Simulation summary

F-43m CdS(110) on F-43m BAs(110); r²SCAN+rVV10 with HSE06 band edges; valence offset (film less substrate) -1.74 eV; conduction offset (film less substrate) -1.38 eV
monolayer MoSe$_{2}$/PtTe$_{2}$ interface; r²SCAN+rVV10 with HSE06 band edges (remark: this method failed a lab check: a barrier's change between two contacts, against spectra); electron barrier 0.628 eV; hole barrier 1.18 eV